Calculated properties

Formula; Symmetry; System; Theory; Remark; Result
C-type scandium oxide; -; H_i-Zr_Sc, lowest formation energy configuration for each q; DD-r2SCAN; "the pair may not be bound; not checked against measurements"; "defect relaxation volume in charge state -2 at E_F = E_VBM 10.0 Å3; relaxation volume of the defect with charge -2, electron chemical potential at the CBM 7.4 Å3; lowest (most negative or least positive) strain derivative of the formation energy among defect orientations, (001) biaxial tension, charge state -2, Fermi level at the valence band maximum -139 meV/%; upper bound over defect orientations of the formation energy change per unit tensile biaxial strain in the (001) plane, charge -2, Fermi level at VBM -129 meV/%; strain derivative of the defect formation energy for uniaxial stress along [110] (tensile strain positive), charge state -2, E_F at the VBM, minimum over defect orientations -72 meV/%; strain coefficient of the formation energy (tension positive) for uniaxial loading along [110] with free lateral relaxation, most positive over orientations, charge -2, Fermi level at E_V -26 meV/%"
beta-Ga2O3; C2/m; Li on Ga's site next to Sn on Ga's site, charge -1, on the Ga site with 6 O at 1.94 to 2.07 Å, atom: O with 1 Ga at 1.80 Å, 1 Sn at 1.97 Å and 1 Li at 2.07 Å, 2.0 Å from the defect; r2SCAN ΔSCF; such values missed their lab check; "O 1s binding energy shift with respect to the corresponding site in the pristine bulk -0.78 eV; O 1s binding energy minus its site-averaged value in the defect-free lattice -1.01 eV; O 1s BE shift due to initial-state effects, relative to the same lattice site in the pristine bulk -0.78 eV; screening contribution to the O 1s binding-energy shift with respect to the corresponding site in the pristine crystal 0.00 eV"
Ru (ruthenium); P6_3/mmc; ordered alloy with Re substituting for 1 of 16 Ru atoms, cell formula Ru15Re, SG P-6m2, charge 0, tensile axis [0001], other σ_ij = 0; GGA-PBEsol; "not checked against measurements; earlier instabilities weren't tested; the pure host has one before its peak"; "ideal tensile strength (first maximum of the true stress) 48.3 GPa; nominal tensile strain at the stress maximum 11.2 %"
gaseous GaMe2(hmds)⁻; -; doublet, anion of: (bis(trimethylsilyl)amido)dimethylgallium; ωB97X-D3(BJ); -; "centre-to-ligand Ga–C distance 2.033 Å; Ga–N distance 2.006 Å; angle C-Ga-C 115 deg; C-Ga-N bond angle (min.) 107 deg; largest C–Ga–N bond angle 109 deg"
bare hexagonal La2O3(0001); -; "surface O atom (bonded to 4 La; 0.8 Å below the adsorbate-free surface's top heavy atom; one of 2 alike) beside reacted NF3 (split into NO (with O from the slab, on La and O) and 3 × F (on La)), coverage 0.83 per nm²"; r2SCAN ΔSCF on r2SCAN+rVV10 geometries; "its lab check passed, but had no case like this; other products may be lower; a little less sure, as it converged slowly"; O 1s binding energy (referenced to the vacuum level of the adsorbate-free surface, calibrated to one measured line) 533.13 eV
Si(111), with one H on each top Si atom, after 7.8 exchanges per nm² of H for F; -; one impact of a neutral 50 eV Ar atom, incident along the normal, aimed at a point 0.1 Å from the highest Si atom, on a line that passes 0.10 Å from F 1.6 Å above the top and 0.10 Å from Si at the top, slab at 0 K, depths below the host's highest atom, negative above it; r2SCAN molecular dynamics; one trajectory, not a mean; "E_k(slab) after 283 fs 4.93 eV; E_k(slab) after 492.8 fs 3.21 eV"
adsorbate-free Rh(111); -; "surface Rh atom (bonded to H and 9 Rh; level with the adsorbate-free surface's top heavy atom; one of 3 alike) beside reacted HI (split into I (on Rh) and H (on Rh)), surface coverage 1.01 nm⁻²"; r2SCAN+rVV10; other products may be lower; "length of the Rh–H bond 1.84 Å; shortest Rh-Rh bond distance 2.64 Å; maximum Rh–Rh bond length 2.75 Å"
CoSi2 (cobalt disilicide); Fm-3m; Cr diffusing by the vacancy mechanism, substitutional on the Co site, paired with V_Co; PBEsol on r2SCAN geometries; -; magnetic moment of the chromium atom in the minimum-energy configuration 0 Bohr magnetons
amorphous In-Ga-Zn oxide (In:Ga:Zn = 2:1:1); -; O atom (of those within 4 Å) whose 1s level changes most at an O vacancy (charge +2); r2SCAN with a full core hole; "such values missed their lab check; a learned potential made the glass; some sites aren't minima in HSE06; some sites include a lasting rearrangement of the glass"; "arithmetic mean of the oxygen K-edge onsets of 34 sites (defined at 0.25 Mb, 1 eV spectral broadening, energy axis calibrated with the measured ZnO peak) 531.74 eV; 34-site minimum of the O K-shell photoabsorption threshold E_th (0.25 Mb crossing, 1 eV smearing, calibrated to the experimental ZnO peak position) 530.33 eV; highest site-resolved O K-edge NEXAFS onset (34 sites, threshold of 0.25 Mb, spectra broadened by 1 eV and calibrated to the experimental peak of ZnO) 532.82 eV; 1σ width of the distribution of O K-edge absorption onset energies over 34 sites 0.48 eV; mean O K-edge leading-edge position at 0.25 Mb for the 4 sites with 2 In and 1 Ga in the first coordination shell (1 eV broadening, calibrated to the experimental ZnO peak position) 531.79 eV; mean O K-edge absorption onset over the 4 sites bonded to 2 In, 1 Ga and 1 Zn (cross-section threshold 0.25 Mb, 1 eV broadening, calibrated to the measured ZnO peak) 531.98 eV"
ordered Hf0.5Zr0.5O2; Pc; Y_Zr-Al_Zr, polar orthorhombic phase, Hf and Zr in alternate (001) planes, charge -1, spin 1/2, about C1 symmetry, nucleus: O with 1 Hf at 2.05 Å, 1 Zr at 2.12 Å and 1 Y at 2.14 Å, 2.93 Å from the atom with the most spin; r2SCAN on HSE06 geometries; "this charge is never the stable one; in a test radical the isotropic part was over 25% off the all-electron value"; "¹⁷O isotropic hyperfine coupling constant -5.43 MHz; ¹⁷O anisotropic HFCC A_aniso (A∥ = A_iso + 2A_aniso) -4.79 MHz"
parallel bilayer WSi2N4, AbBcBbA BcCaCcB → AbBcBbA CaAbAaC sliding; -; under a normal load of 4 GPa, stacking sequence read from the bottom, uppercase = anion; r2SCAN+rVV10; not checked against measurements; "FK-model line energy of a shear stacking boundary 2.420 eV/nm; line energy of a tensile domain wall in the Frenkel-Kontorova model 4.034 eV/nm; width of a tensile stacking boundary according to the Frenkel-Kontorova model 8.52 nm"
monoclinic HfO2; P21/c; interstitial H next to interstitial O, net spin 1 μB at charge +2 and 0 μB at charge +1, in a metastable form at charge +1; r²SCAN; "the pair isn't bound at some charges; one vibration describes it poorly; one charge is only metastable; such values missed their lab check"; "effective phonon energy at charge +2, +2/+1 configuration coordinate 24 meV; Huang–Rhys factor for lattice relaxation after the charge-state change +2 → +1, evaluated in charge state +1 44; effective phonon energy at charge +1, +2/+1 configuration coordinate 30 meV; 0 K emission peak width (FWHM) for capture of a CBM electron by the +2 charge state 0.38 eV"